aqueous [Cu(C4H4O5)(H2O)3]⁻, roughly seesaw, singlet, ligand bound by 1 carboxyl O, protonated at alcohol O; ligand, in any protonation state: L-malate by ωB97M-V/SMD//B3LYP-D4 with no outer waters -> IAO charge on Cu 0.72 e, intrinsic atomic orbital charge on the L-malate ligand -1.71 e, average intrinsic atomic orbital (IAO) charge per coordinated water molecule 0.00 e, charge of the most positive hydrogen atom in the intrinsic atomic orbital basis 0.436 e